formula & space group & case & functional & remark & surface energy [J/m^2] \\
\hline
TaNiB$_2$(210) surface & Pnma, #62 & spin-restricted & r2SCAN+rVV10 & - & 3.2 \\
AgMnBr4 (1 0 2) & P21/c & - & r2SCAN+rVV10 & - & 0.3 \\
Hf$_{15}$RuO$_{32}$(100) surface & P1, #1 & - & r2SCAN & - & 1.9 \\
Cu2ZnSnTe2Se2 & C2 & (100) surface & r2SCAN & - & 0.3 \\
ZrNb$_5$C$_4$(11$\bar{2}$) surface & C2/m, #12 & - & r2SCAN & - & 2.1 \\
Tb$_2$PdAg(331) surface & Fm$\bar{3}$m, #225 & - & r2SCAN & - & 1.1 \\
Hf$_3$N(0001) surface & R$\bar{3}$c, #167 & - & r2SCAN & - & 2.3 \\
Mg$_{16}$TeS$_{15}$(110) surface & I$\bar{4}$3m, #217 & - & r2SCAN & - & 0.6 \\
Nb5Mo5Si6 & Cm & (31-2) surface & r2SCAN & - & 2.5 \\
MoPd$_3$(0001) surface & R$\bar{3}$m, #166 & - & r2SCAN & - & 1.4 \\
SrPrCuSe$_3$(001) surface & Pnma, #62 & - & r2SCAN & - & 0.6 \\
Ta$_4$CoBe(211) surface & P4/mcc, #124 & spin-restricted & r2SCAN & - & 2.8 \\
KGe3AsP2 & Pmc21 & (010) surface & r2SCAN+rVV10 & - & 0.3 \\
PrEuPd$_4$(100) surface & F$\bar{4}$3m, #216 & - & r2SCAN & - & 1.1 \\
LaPdBi2 & P4/nmm & (113) surface & r2SCAN+rVV10 & - & 0.9 \\
Hf$_5$Si$_3$(10$\bar{1}$1) surface & P6$_3$/mcm, #193 & - & r2SCAN+rVV10 & - & 2.5 \\
Nb$_{48}$InSi$_{15}$(10$\bar{1}$) surface & P1, #1 & - & r2SCAN & - & 2.4 \\
La3Mg4Rh4 & Immm & (001) surface & r2SCAN & - & 1.0 \\
HfNb$_2$C$_2$(0001) surface & R3m, #160 & - & r2SCAN & - & 2.3 \\
Ni$_2$HfGe(130) surface & Cmcm, #63 & spin-restricted & r2SCAN & - & 1.9 \\
Ti$_2$Nb$_2$GaC$_3$(10$\bar{1}$2) surface & P6$_3$/mmc, #194 & - & r2SCAN & - & 2.1 \\
hexagonal Co$_2$Ge(0001) surface & P6$_3$/mmc, #194 & - & r2SCAN & perhaps lowered by a distortion & 1.2 \\
Pd$_4$B(110) surface & C2/c, #15 & - & RPBE & - & 1.2 \\
α-Hg(01$\bar{1}$5) surface & R$\bar{3}$m, #166 & - & r2SCAN+rVV10 & - & 0.5 \\